formula & symmetry & theory & volume [Å³ per atom] \\
\hline
LaCr2P2 & I4/mmm & PET-OMat-S (machine-learned potential) & 17.4 \\
Y6P5As & C2/m & PBEsol & 22.3 \\
WMoSeTe3 & Pmn21 & r2SCAN+rVV10 & 24.5 \\
BaSrBi4S12 & C2/m & r2SCAN & 29.2 \\
ZrPtNi4 & F-43m & r2SCAN & 12.7 \\
Ni5Au4 & I4/mmm & EAM (force field) & 13.7 \\
Pd4CuSn & C2/m & r2SCAN & 15.2 \\
Sr4As3PF4 & Cm & PET-MAD-S 1.6 (machine-learned potential) & 20.5 \\